First-principles data

According to DFT-r2SCAN, a regular Zn-O bond near the interface of amorphous HfO2 on amorphous InGaZn4O7 (0.2 Å into the amorphous HfO2 from interface 1, total charge 0, reaction: among the atoms of Zn-O + H2O, a step that breaks O-Hf and O-H and forms Ga-O, Zn-O, Zn-O, O-Hf and O-H) (remark: one path at one site in one model; the products have a lower arrangement; not checked against measurements) has an EFS relative to neutral site + H2O(g) of 0.27 eV.
According to DFT-HSE06, a regular Ga-O bond near the interface of amorphous Al2O3 on amorphous In3GaZn2O8 (0.4 Å into the amorphous Al2O3 from interface 1, total charge 0, reaction: Ga-O + H2O → Ga-OH + H-O) (remark: one path at one site in one model; the end is hardly a minimum; the products have a lower arrangement; not checked against measurements) has an EFS relative to neutral site + H2O(g) of 0.89 eV.